## gas-phase reaction Co(MeCp)(chd) → Co(MeCp) + chd, chd: 1,3-cyclohexadiene
PBE0-D3(BJ) results
shortest Co-C separation between the reactant's central atom and its leaving ligand: 1.953 Å
largest Co-C separation between the centre and the leaving ligand in the reactant: 2.001 Å
Wiberg-Mayer bond order to the leaving group (total): 1.80
q_Bader(LG), reactant (LG = leaving group): -0.35 e
D_e (frozen fragment geometries): 432 kJ mol⁻¹